First-principles data

[r2SCAN] CaYPd6 (P4/mmm, no. 123), neutral V_{Y} center, periodic cell with 32 atoms: density of states within about 0.4 eV of the Fermi energy = 0.730 states/eV per atom
[rVV10] LaYO2Te (I4mm, no. 107): direction-averaged hole mass mh (harmonic mean) = 0.489 m_e